When Mn substituting for Cu in Ni2CuAl3 [P4/mmm] (1 in 4) is calculated with r²SCAN, the lattice parameter along the a axis is 2.891 angstrom, the c-axis length is 8.741 angstrom, the avg. dopant–NN distance (14 neighbors) is 2.713 angstrom and the relative change in volume per atom is 0.656 %.
We ran HSE on the (10-10) surface of Sc2HfB6 [P6/mmm] (18.8 Å film) and found that its calculated E_gap is 0.00 eV.
We ran r²SCAN on substitutional K on the La site (K_La) (next to 3 As and 3 Se) in La8As4PSe3 [No. 166] (on 1 of 16 sublattice sites) and found that its electronic density of states near the Fermi level (within about 0.4 eV) is 0.282 states/eV per atom.
We ran r2SCAN-L on the Sc5GeS4(001) surface [No. 87] (slab thickness = 10.4 Å) and found that its work function φ is 3.03 eV.
When Zn substituting for Ga in Ti2MoGa2 [P4/mbm] (1 in 12) is calculated with HSEsol, the electronic density of states near the Fermi level (within about 0.4 eV) is 0.507 states/eV per atom.
We ran r2SCAN+D3(BJ) on a two-dimensional structure of AgS2 [No. 69] (thickness 1 layer) and found that its mean distance to the closest neighbouring atom is 2.200 angstrom, its thickness between the outermost atoms is 3.460 angstrom, its lattice parameter along the a axis is 3.653 angstrom and its lattice parameter b is 10.64 angstrom.
We ran PBEsol+D3 on K3Au3As2 [No. 166] and found that its direction-averaged hole mass mh (harmonic mean) is 0.238 m0.
We ran GGA-PBEsol on the (11-20) surface of Mg4IrPdIn2 [P-6m2] (4.6 Å film) and found that its calculated E_gap is 0.00 eV.
We ran GGA-PBEsol on Bi substituting for Ni in Cs2Ni3S4 [P63/mmc] (1 in 12) and found that its substitution energy is 2.22 eV.
We ran r2SCAN+D3(BJ) on ordered GaSe0.5S0.5 [No. 187] and found that its lattice parameter along the a axis is 3.667 angstrom and its c-axis length is 31.67 angstrom.
When substitutional Zn on the Cd site (Zn_Cd) in YbCdGe [No. 157] (on 1 of 9 sublattice sites) is calculated with MACE-MPA-0 (machine-learned potential), the substitution energy is -0.01 eV.
When substitutional Ag on the Pd site (Ag_Pd) (site 2 of 5) in MnPd11 [No. 71] (on 1 of 33 sublattice sites) is calculated with GGA-PBEsol (remark: not the ground state), the substitution energy is 0.10 eV.
When substitutional Li on the Cu site (Li_Cu) in YCuOSe [No. 129] (on 1 of 8 sublattice sites) is calculated with vdW-DF3-opt1 (remark: doubtful: it includes the strain energy of another functional's geometry), the substitution energy is -1.92 eV.
We ran SOGGA on a neutral Zn vacancy (next to 2 Hf and 10 Zn) in HfZn8 [I4/mmm] (27-atom cell, Hf-rich) (remark: doubtful: it includes the strain energy of another functional's geometry) and found that its E_f is 0.95 eV.
When substitutional Mo on the vanadium site (Mo_V) (4-fold site) in MgV4O10 [No. 2] (on 1 of 8 sublattice sites) is calculated with r2SCAN0 (remark: doubtful), the calculated maximum gap around the Fermi energy is 3.207 eV.
When substitutional Sb on the W site (Sb_W) in W2MoReS8 [No. 44] (on 1 of 4 sublattice sites) is calculated with rVV10, the substitution energy is 4.85 eV.
We ran SevenNet-l3i5 (machine-learned potential) on SrRuOsO6 [P312] and found that its formation energy per atom is -1.48 eV atom⁻¹.
When substitutional Nb on the vanadium site (Nb_V) in V4Al5 [No. 139] (on 1 of 12 sublattice sites) is calculated with HSE, the electronic density of states near the Fermi level (within about 0.4 eV) is 0.436 states/eV per atom.
We ran HSE on the (110) surface of Au8Ag3Ga2 [Cmmm] (20.9 Å film) (remark: doubtful: it includes the strain energy of another functional's geometry) and found that its surface energy per unit area is 0.68 J/m².
We ran HSE on the (110) surface of Y2ZnAl [P4/mmm] (10.0 Å film) (remark: doubtful: it includes the strain energy of another functional's geometry) and found that its surface energy per unit area is 1.20 J/m².
When substitutional Re on the Ru site (Re_Ru) in Na4RuH6 [No. 167] (on 1 of 4 sublattice sites) is calculated with GGA-PBEsol, the substitution energy is 2.22 eV.
We ran GGA-PBEsol on a neutral vacancy on the Ti sublattice (V_Ti) (site 2 of 2) in Ti6CuAl [No. 187] (24-site supercell) and found that its electronic density of states near the Fermi level (within about 0.4 eV) is 1.315 states/eV per atom.
When the Au5Ag2Cu(100) surface [No. 139] (slab thickness = 10.0 Å) is calculated with GGA-PBEsol (remark: doubtful), the electronic density of states near the Fermi level (within about 0.2 eV) is 0.280 states/eV per atom.
When a neutral vacancy on the Mn sublattice (V_Mn) in a sheet of TiMn2S6 (27-site supercell) is calculated with LDA, the CBM depth below vacuum is 5.68 eV.
We ran GGA-PBEsol on the TbNi2B2C(100) surface [No. 139] (slab thickness = 7.0 Å) and found that its electronic density of states near the Fermi level (within about 0.2 eV) is 1.495 states/eV per atom, its spin polarization near EF is -72.07 % and its highest spin moment of any atom is 5.872 μ_B.
When a neutral Se interstitial in MgSc5Se6 [C2/m] (36-atom cell, from the pure elements) is calculated with GGA-PBEsol, the E_f is 2.29 eV.
We ran r²SCAN on a neutral vacancy on the K sublattice (V_K) (site 2 of 2) in K2ScTlBr6 [No. 146] (30-site supercell) and found that its total spin moment ms of the cell is 1 μ_B and its highest spin moment of any atom is 0.231 μ_B.
When Sr2ScO3Cl [No. 129] is calculated with MACE-MPA-0 (machine-learned potential), the formation energy per atom is -3.16 eV atom⁻¹.
We ran GGA-PBEsol on a neutral vacancy on the N sublattice (V_N) (site 3 of 6) in Hf6ZrCN6 [No. 160] (56-site supercell) and found that its electronic density of states near the Fermi level (within about 0.4 eV) is 0.290 states/eV per atom.
We ran r2SCAN+rVV10 on substitutional Ag on the Te site (Ag_Te) in hexagonal GaTe [No. 194] (on 1 of 16 sublattice sites) (remark: doubtful: it includes the strain energy of another functional's geometry) and found that its substitution energy is 2.53 eV.
We ran PET-MAD-S 1.6 (machine-learned potential) on substitutional Zr on the La site (Zr_La) (next to 4 Cu, 10 Ge and 1 Pt) in La2PtCuGe4 [No. 5] (on 1 of 8 sublattice sites) and found that its substitution energy is 2.18 eV.
When Zn substituting for Al in Nb3Al2C [P4132] (1 in 8) is calculated with r2SCAN+D3(BJ)-ATM+SOC, the substitution energy is 0.36 eV.